Simulation summary

| Compound | System | Method | Remark | Result |
|---|---|---|---|---|
| S at the coincidence interface of Ir(111) with N-terminated TiN(111) | one solute atom per 1.02 nm², matched at 16:13 surface cells, rotated by 13.9°, TiN strained by 0.8% and 0.8% | DFT-r2SCAN | not checked against measurements; an idealized interface, with no sites tried inside the TiN | E_seg,FS (solute, bulk Ir substitutional site to TiN fracture surface, negative if bound) -1.97 eV |
| manganese at the Σ5 (310)[001] symmetric tilt grain boundary in fcc iridium | area per solute atom of 0.94 nm² | DFT-r2SCAN | not checked against measurements | E_seg^FS (substitutional site in bulk Ir → as-cleaved surface site, negative = bound) -0.23 eV |